When a (001)-oriented surface of arsenopyrite-type CoSb2 (5.8 Å film) is calculated with LDA, the density of states within about 0.2 eV of the Fermi level is 0.693 states/eV per atom.

We ran r²SCAN on a (110)-oriented surface of tetragonal SnGeSb2 (I-42d, tetragonal) (11.5 Å film) (remark: doubtful) and found that its density of states within about 0.2 eV of the Fermi level is 0.439 states/eV per atom.

We ran r²SCAN+rVV10 on a nanosheet of monoclinic VHfS4 (P2/m, monoclinic) (2 layers) and found that its density of states within about 0.2 eV of the Fermi level is 0.295 states/eV per atom, its spin polarisation near the Fermi level is 92.02 % and its largest spin moment on one atom is 1.130 μB.

When a nanosheet of monoclinic HfZrSe2Te2 (Cm, monoclinic) (2 layers) is calculated with rev-vdW-DF2, the density of states within about 0.2 eV of the Fermi level is 0.174 states/eV per atom.

We ran LDA on a (110)-oriented surface of tetragonal RuNiCu3 (I4mm, tetragonal) (3.6 Å film) and found that its density of states within about 0.2 eV of the Fermi level is 1.280 states/eV per atom, its spin polarisation near the Fermi level is -12.72 % and its largest spin moment on one atom is 0.440 μB.

We ran vdW-DF-C09 on the (100) surface of TaWSi4 (Cmmm) (6.9 Å film) and found that its density of states within about 0.2 eV of the Fermi level is 0.712 states/eV per atom.

We ran LDA on a (100)-oriented surface of tetragonal LaCo2Ge2 (I4/mmm, tetragonal) (8.0 Å film) and found that its density of states within about 0.2 eV of the Fermi level is 0.706 states/eV per atom.

We ran GGA-PBEsol on the (100) surface of Pd2InAs (Pmn21) (5.3 Å film) and found that its density of states within about 0.2 eV of the Fermi level is 0.423 states/eV per atom.

We ran PBE+D3 on a (110)-oriented surface of cubic KTl2Bi (Fm-3m, cubic) (8.6 Å film) and found that its density of states within about 0.2 eV of the Fermi level is 0.371 states/eV per atom.

When a (11-20)-oriented surface of trigonal SrInAl2Sb (P3m1, trigonal) (6.8 Å film) is calculated with GGA-PBE (remark: doubtful), the density of states within about 0.2 eV of the Fermi level is 0.477 states/eV per atom.

We ran optB88-vdW on the (110) surface of AgCuIn4 (Cmme) (9.4 Å film) and found that its density of states within about 0.2 eV of the Fermi level is 0.419 states/eV per atom.

We ran r²SCAN on the (100) surface of FePtPd2Ni2 (C2) (4.3 Å film) and found that its density of states within about 0.2 eV of the Fermi level is 0.805 states/eV per atom, its spin polarisation near the Fermi level is -53.71 % and its largest spin moment on one atom is 3.372 μB.

When a (11-20)-oriented surface of trigonal Si2CGe (P3m1, trigonal) (5.2 Å film) is calculated with GGA-PBE, the density of states within about 0.2 eV of the Fermi level is 0.173 states/eV per atom.

We ran WC on a (110)-oriented surface of B2 CoAl (16.2 Å film) and found that its density of states within about 0.2 eV of the Fermi level is 0.491 states/eV per atom.

We ran GGA-PBE on trigonal InGaAsSb (P3m1, trigonal) and found that its density of states within about 0.2 eV of the Fermi level is 0.119 states/eV per atom.

We ran BLYP on the (11-20) surface of TiCrC2 (R-3m) (8.8 Å film) and found that its density of states within about 0.2 eV of the Fermi level is 0.489 states/eV per atom.

When a (010)-oriented surface of monoclinic NiAl3 (C2/m, monoclinic) (8.3 Å film) is calculated with WC, the density of states within about 0.2 eV of the Fermi level is 0.414 states/eV per atom.

When a (111)-oriented surface of L12 ScIr3 (Pm-3m, cubic) (4.5 Å film) is calculated with GGA-PBE, the density of states within about 0.2 eV of the Fermi level is 1.052 states/eV per atom.

We ran LDA on a sheet of GeSe2 (P-3m1) (2 layers) and found that its density of states within about 0.2 eV of the Fermi level is 0.308 states/eV per atom.

We ran r²SCAN on NbMoN2 (P-6m2) and found that its density of states within about 0.2 eV of the Fermi level is 0.437 states/eV per atom.

We ran GGA-PBE on a (110)-oriented surface of tetragonal FePt2Ni (P4/mmm, tetragonal) (3.8 Å film) and found that its density of states within about 0.2 eV of the Fermi level is 1.333 states/eV per atom, its spin polarisation near the Fermi level is -63.16 % and its largest spin moment on one atom is 3.193 μB.

We ran GGA-PBEsol on a (001) film of TiSi2 (about 8 Å thick) and found that its density of states within about 0.2 eV of the Fermi level is 0.773 states/eV per atom.

We ran GGA-PBE on a (010) film of PbBi (about 13 Å thick (on the ordered crystal's own axes), with Sn for the outermost Pb) and found that its density of states within about 0.2 eV of the Fermi level is 0.496 states/eV per atom.

When a (11-20)-oriented surface of rhombohedral Ce2PAs (R-3m, rhombohedral) (4.1 Å film) is calculated with GGA-PBEsol, the density of states within about 0.2 eV of the Fermi level is 3.466 states/eV per atom, the spin polarisation near the Fermi level is 92.84 % and the largest spin moment on one atom is 0.850 μB.